hybrid DFT (HSE06) run on Zn2Cd3Se2Te3 (Imm2), (100) surface plane, film thickness 8.7 Å finished: E_surf = 0.2 J/m2
DFT (PBEsol) run on Hf6In5Sb (hafnium indium antimonide) (Cmmm), (010) surface plane, film thickness 13.2 Å finished: E_surf = 1.4 J/m2